Simulation summary

We ran HSE06 on a (100)-oriented surface of SrAl₂Te₄ (P4/nbm) (t_film = 12.3 Å) and found that its calculated bandgap energy is 2.58 eV. We ran r2SCAN+SOC on the (110) surface of W2Mo13 (P-1) (8.4 Å film) (remark: doubtful: a label or description may not fit the structure that was computed) and found that its E_vac − EF is 3.66 eV. When a two-dimensional structure of GeSb₂SeTe₃ (Pm) (1 monolayer) is calculated with HSE06@PBE (remark: doubtful), the IP is 5.48 eV. We ran SevenNet-0+D3(BJ) (machine-learned potential) on a neutral O vacancy (V(O)) (site 3 of 8) in MgCd₂Zn₅O₈ (Pm) (32-atom cell, μi = μi(pure element)) and found that its ΔEf is 2.42 eV. We ran PBEsol on Hf₂Co₄Ga₃ (C2/m) and found that its vL (polycrystal) is 4.877 km s⁻¹, its speed of sound (shear waves, polycrystal) is 2.532 km s⁻¹ and its ΘD (elastic) is 353.4 K. When VRu₄Si₃ (P4/mmm) is calculated with PBEsol, the magnetic moment per atom is 0.12 Bohr magnetons per atom. We ran vdW-DF-cx on RbLi₂BrCl₂ (Immm) and found that its cell volume per atom is 24.8 Å^3/atom. We ran r2SCAN on Zn substituting for Cr in Ba2CrNbO6 (Fm-3m) (1 in 4) (remark: not the ground state) and found that its lattice parameter a is 8.069 Å, its mean dopant–neighbour distance over the 6 closest atoms is 2.095 Å and its relative change in mean atomic volume is 0.578 %. We ran HSE06 on a neutral Mg antisite on the Ba site (Mg(Ba)) in BaMgAgGa (R3m) (32-site supercell) and found that its density of electronic states g(E) within roughly 0.4 eV on either side of the Fermi level is 0.422 states/eV per atom. When a (100)-oriented surface of Rb₃O₄F (I4/mmm) (t_film = 10.1 Å) is calculated with HSEsol, the calculated bandgap energy is 0.00 eV. When Tl substituting for Hg in Mg3HgZn2Te6 (P3m1) (1 in 4) is calculated with PBEsol+D3(BJ) (remark: doubtful: it includes the strain energy of another functional's geometry), the energy of substitution is 0.56 eV. We ran r2SCAN on In substituting for Cd (In(Cd)) (site 1 of 3) in Cd₃HgZn₂S₆ (P3m1) (substituted fraction x = 1/12) and found that its energy of substitution is 1.05 eV.